RbScO2 (P4/nmm) was studied in DFT (PBEsol) (remark: without LO-TO splitting), where its highest phonon wavenumber at q = 0 (without LO–TO splitting) equals 763 1/cm. Within DFT (r2SCAN), CoPt3 (Pm-3m) is found to have a cell parameter a of 3.871 Å, a mass density of 18.45 g/cm^3, an average distance from each atom to its closest neighbor of 2.737 Å, a shortest Co–X distance (X in the first shell) of 2.737 Å and a d$_{max}$ from Co to its first coordination shell of 2.737 Å. In experiments on it, a = 3.831 Å (Cu3Au (L1_2) type, ordered at 700 C).